[r2SCAN+rVV10//PBE0-D3(BJ)] the gas-phase reaction Al(N(CH3)2)(C2H5)2 → AlH(C2H5)2 + CH3NCH2 (remark: not checked against measurements): reaction enthalpy at 298 K = 193.0 kJ/mol
[optB88-vdW//PBE0-D3(BJ)] gas-phase reaction Al(dmap)(CH3)2 → Al(dmap) + C2H6, dmap: 1-dimethylamino-2-propoxide (remark: not checked against measurements): reaction enthalpy at 298 K = 153.6 kJ/mol